DFT (r2SCAN) run on PtAgCuGa intermetallic (space group Pmmm) finished: calculated E_g = 0.0 eV
HSE06@PBE run on In7Te10 (space group R32), -1.2% biaxial strain in the (11-20) plane finished: calculated E_g = 1.6 eV
PBE0@PBE run on YAP (yttrium orthoaluminate) finished: calculated E_g = 8.4 eV
DFT-PBEsol run on BiBrO2Sr (space group Cmcm) finished: calculated E_g = 3.1 eV